Compound & Case & Functional & Remark & Result \\
\hline
wurtzite-phase Al0.67Sc0.33N(0001) layer between two molybdenum (110) contacts held at the same potential & 8 cation planes thick, ordered alloy with zigzag chains of the rarer cation, bcc Mo strained to fit the film, abrupt single-domain model, with Ta in place of the metal of the electrode's first plane at its top interface, polarized away from the top interface, at the interface that the polarization points away from & r2SCAN+rVV10 & not checked against measurements & d_int (last cation plane of the film to first plane of the electrode) 2.62 Å; vertical buckling in the electrode's terminating layer at the interface 0.76 Å; net charge of the nearer electrode half by Bader partitioning, normalised to interface area 4.57 e/nm²; mean Bader charge on the outermost nitrogen atoms of the film -2.10 e; z(outermost N) − z(outermost cations) in the film (z pointing outward) 0.85 Å \\
orthorhombic (Pca2_1) Hf0.5Zr0.5O2(001) ferroelectric capacitor with Ti-terminated TiN(111) electrodes at zero bias & 8 cation planes thick, ordered alloy, rock-salt TiN strained to fit the film, single domain, polarization counted from cubic fluorite, with Al in place of all the outermost cations and 1/2 O removed for each outermost cation at its top interface, polarized away from the top interface, at the interface that the polarization points toward & r2SCAN+rVV10 & not checked against measurements; the film became distorted at an interface; the film reconstructed here & d_int (last cation plane of the film to first plane of the electrode) 2.64 Å; vertical buckling in the electrode's terminating layer at the interface 0.19 Å; net charge of the nearer electrode half by Bader partitioning, normalised to interface area 5.92 e/nm²; mean Bader charge on the outermost oxygen atoms of the film -1.41 e; z(outermost O) − z(outermost cations) in the film (z pointing outward) 1.56 Å \\